Simulation summary

At the BEEF-vdW level, orthorhombic In1 Nb2 Pd1 V2 (space group Cmmm, #65) ((1+1) SL) shows a density of states within about 0.4 eV of the Fermi energy of 0.902 states/eV per atom.

According to vdW-DF-cx, tetragonal B1 La1 N1 Rh1 (space group P4/nmm, #129) has a density of states within about 0.4 eV of the Fermi energy of 0.218 states/eV per atom.

According to RPA@r2SCAN, rhombohedral C1 S1 Y2 (space group R3m, #160) has a formation energy per atom of -1.53 eV atom⁻¹.

According to DFT-LDA, a sheet of C1 Nb1 Se2 Ta1 (parallel-stacked bilayer, Se on top of Nb) (remark: doubtful) has a WF of 5.27 eV.

When WTe2 (Pmn21) is measured, the formation enthalpy is -38 kJ/mol (single crystal, 298.15 K, fluorine combustion calorimetry). At the HSE level, 2H-WTe2 (remark: doubtful: it includes the strain energy of another functional's geometry) shows a formation energy per atom of -0.12 eV atom⁻¹.

According to r²SCAN, tetragonal Cl1 Eu1 F1 (space group P4/nmm, #129) has a largest on-site spin moment of 6.598 μB.

According to vdW-DF2, cubic Ta1 V4 Zr1 (space group F-43m, #216) ((1+1) SL) has a formation energy per atom of 0.00 eV atom⁻¹.

According to r²SCAN, CsKNb2N4 (space group F-43m) (remark: doubtful: two programs disagree under PBEsol) has a formation energy per atom of -1.00 eV atom⁻¹.

At the DFT-LDA level, VS2 (space group P-3m1) shows a calculated band gap of 0.00 eV.

According to GGA-PBEsol, orthorhombic Ca1 Ce3 S2 Se2 (space group Cmmm, #65) ((1+1) SL) has an average volume per atom of 23.8 Å^3/atom.

According to PET-OMAD-S (machine-learned potential), trigonal Ba3 S1 Te2 (space group P-3m1, #164) has an arithmetic mean of the Voigt and Reuss shear moduli of 18.97 GPa, a Young's modulus (Voigt–Reuss–Hill average) of 48.03 GPa, a second-order elastic constant C11 of 57.19 GPa, a second-order elastic constant C12 of 19.37 GPa, a second-order elastic constant C13 of 25.49 GPa and a second-order elastic constant C33 of 52.44 GPa.

According to HSE, monoclinic Ga2 S1 Se1 Te1 (space group Cc, #9) has a formation energy per atom of -0.62 eV atom⁻¹.

According to DFT-LDA, a sheet of Sb2S2Te (two layers, parallel, S over Sb) has an EA of 5.11 eV.

At the GGA-PBEsol level, tetragonal Fe2 Ni2 Ta1 Zn1 (space group P-4m2, #115) ((2+2) SL) shows a magnetic moment per atom of 0.31 μB per atom.

At the PET-OMat-S (machine-learned potential) level, monoclinic ordered IrSnSe0.5S0.5 (space group Pc, #7) ((2+2) SL) shows an average volume per atom of 20.0 Å^3/atom.

At the PET-OMAD-S (machine-learned potential) level, tetragonal Cu1 Hf1 (space group P4/nmm, #129) shows a bulk modulus of 124 GPa.

At the HSE level, orthorhombic Ag2 Ga1 (space group Cmcm, #63) shows a density of states within about 0.4 eV of the Fermi energy of 0.244 states/eV per atom.

According to MS-PBEl, L12 SnNi3 (space group Pm-3m) has a density of states within about 0.4 eV of the Fermi energy of 0.733 states/eV per atom.

At the HSE level, TiNbC (space group P-3m1) (4 + 4 superlattice) shows a calculated band gap of 0.00 eV.

At the MACE-MPA-0 (machine-learned potential) level, monoclinic ordered GaP0.5Sb0.5 (space group C2/m, #12) shows an average volume per atom of 20.3 Å^3/atom.

At the GGA-PBEsol level, rhombohedral Ba1 Br1 Pb1 (space group R-3m, #166) shows a cell parameter a of 5.006 Å, a cell length c of 30.31 Å, a density ρ of 6.430 g/cc, a mean nearest-neighbour distance of 3.169 Å and an average distance between Ba and its 7 nearest neighbours of 3.377 Å.

At the HSE level, KRbInCuCl6 (space group F-43m) (1 + 1 superlattice) shows a calculated band gap of 1.21 eV.

At the r2SCAN-L level, cubic Cs1 I6 K1 Ru1 (space group F-43m, #216) ((1+1) SL) shows a density of states within about 0.4 eV of the Fermi energy of 0.700 states/eV per atom, a spin polarization around the Fermi energy of -59.73 % and a largest on-site spin moment of 1.321 μB.

According to r2SCAN+rVV10, monoclinic Mo1 S6 Se2 Sn1 Ta2 (space group Pm, #6) ((2+2) SL) has a calculated band gap of 0.00 eV.

According to HSE, monoclinic ordered K0.5Na0.5InAs (space group Cm, #8) ((1+1) SL) has a calculated band gap of 0.71 eV.

According to HSE, MgCdAt4 (space group P2221) (2 + 2 superlattice) has a calculated band gap of 2.92 eV.

At the r²SCAN level, tetragonal Au1 Cu1 In1 Zr3 (space group P4/mmm, #123) ((1+1) SL) shows an average volume per atom of 19.6 Å^3/atom.

At the AM05 level, Co2ZrSiGe (space group Cmmm) (1 + 1 superlattice) (remark: doubtful: it includes the strain energy of another functional's geometry) shows a formation energy per atom of -0.74 eV atom⁻¹.

At the r²SCAN level, tetragonal Ag2 Al1 Co4 Sn1 (space group P4/mmm, #123) ((2+2) SL) (remark: doubtful: it relaxed to a cell whose proportions differ from the given one's by over 8%) shows a formation energy per atom of 0.22 eV atom⁻¹.

According to r²SCAN, hexagonal Au1 O2 Y1 (space group P63/mmc, #194) has a formation energy per atom of -2.50 eV atom⁻¹.

According to mBEEF, monoclinic Ge1 Si1 Ta1 V2 Zr1 (space group Pm, #6) ((2+2) SL) (remark: doubtful: it includes the strain energy of another functional's geometry) has a formation energy per atom of -0.62 eV atom⁻¹.

At the SCAN+rVV10 level, Zr2CuP2 (space group P63/mmc) (remark: doubtful: it includes the strain energy of another functional's geometry) shows a formation energy per atom of -1.16 eV atom⁻¹.